Crystal  System  Functional  Remark  Energy relative to the polar Pca21 phase [meV per formula unit]
antipolar orthorhombic (Pbca) Hf₀.₅Zr₀.₅O₂ co-doped with 6.25 cat.% Ba and 6.25 cat.% W  zero external stress, random alloy modelled by one Hf₁₄Zr₁₄Ba₂W₂O₆₄ SQS  PBEsol  not checked against measurements  -8.9
antipolar orthorhombic (Pbca) Hf₀.₅Zr₀.₅O₂ co-doped with 6.25 cat.% La and 6.25 cat.% P  zero external stress, random alloy modelled by one Hf₁₄Zr₁₄La₂P₂O₆₄ SQS  r2SCAN+rVV10  not checked against measurements; the polar phase is strongly distorted; a more distorted form of the stress-free polar phase is lower  -19.7